{"formula": "YPt4Ga", "sg": "Cmcm", "xc": "r2SCAN", "lightness in the CIE L*a*b* color space": 82, "a* (CIELAB colour)": -1, "yellowness (b*)": 4, "C*_ab": 4}
{"formula": "K2DyHoO4", "sg": "P2/m", "xc": "r2SCAN", "density of states effective mass for electrons [m₀]": 1.2, "effective DOS N_c (T = 300 K) [cm^-3]": 3.2e+19, "gap to the next-higher conduction band [eV]": 0.02, "valence-band hole effective mass [m₀]": 2.0, "DOS effective mass m*_DOS (holes) [m₀]": 4.1, "N_v at room temperature [cm^-3]": 2.1e+20}
{"formula": "Cs2SnBr5F", "sg": "I4mm", "xc": "r2SCAN+rVV10 shifted to the HSE06 gap", "direct absorption onset at α = 1 μm⁻¹ [eV]": 3.19, "calculated offset of the absorption onset above the band gap [eV]": 0.38, "direct absorption onset at α = 10 μm⁻¹ [eV]": 3.97, "absorption coefficient at 589 nm from direct transitions [per μm]": 0.00, "photovoltaic efficiency limit of a 0.5 μm film from direct optical transitions [%]": 3.0}
{"formula": "LaRh6Ga12", "sg": "R-3m", "xc": "r2SCAN", "intraband plasma frequency [eV]": 3.07, "Fermi-surface rms average of v_F [×10⁵ m/s]": 4.89, "interconnect figure of merit ρλ [×10⁻¹⁶ Ω m²]": 27.1, "minimum unscreened plasma frequency [eV]": 2.71, "maximum plasma frequency [eV]": 3.23, "resistivity scaling figure of merit ρλ for the best axis [×10⁻¹⁶ Ω m²]": 25.3}
{"formula": "TlAgTeO3", "sg": "Iba2", "xc": "r2SCAN+rVV10 shifted to the HSE06 gap", "long-wavelength limit of the optical refractive index n_∞": 2.30, "electronic dielectric constant": 5.31, "589 nm refractive index": 2.43, "long-wavelength birefringence": 0.048, "Δn(589 nm)": 0.062, "constringence": 13}
{"formula": "Sr4Bi3F17", "sg": "P1", "xc": "r2SCAN", "effective mass of electrons at an angle of 13° to the crystallographic a axis [m₀]": 18, "electron effective mass at 20° from the normal to the ac plane [m₀]": 43}
{"formula": "HoPtAs", "sg": "P6_3/mmc", "xc": "r2SCAN", "remark": "metallic, and in good metals electrons carry most of the heat", "Wiedemann–Franz electronic thermal conductivity at room temperature [W m⁻¹ K⁻¹]": 16, "Pugh's ratio B/G": 2.55, "speed of sound (longitudinal) [km/s]": 3.97, "transverse elastic wave velocity v_t [km/s]": 2.02, "average elastic wave velocity v_m [km/s]": 2.26, "Debye temperature [K]": 249, "minimum lattice contribution to the thermal conductivity [W m⁻¹ K⁻¹]": 0.61}
{"formula": "MnP2O7", "sg": "P2_1/c", "xc": "r2SCAN+U", "calculated minimum vertical gap between the valence and conduction bands [eV]": 2.44}
{"formula": "MgAg3", "sg": "P6_3/mmc", "xc": "r2SCAN", "Ag 4d projected DOS at the Fermi level (states/eV per Ag atom)": 0.030}
{"formula": "FeIr5", "sg": "P2/m", "xc": "r2SCAN", "maximum ρλ over the transport axes [×10⁻¹⁶ Ω m²]": 13.0}
{"formula": "La4Co2Sn5", "sg": "C2/m", "xc": "r2SCAN", "unsigned on-site spin magnetic moment (Co, w/ SOC) [μ_B]": 1.67}
{"formula": "CaRh2Al10", "sg": "Cmcm", "xc": "r2SCAN", "avg. Im ε_inter for λ from 800 to 2500 nm": 41}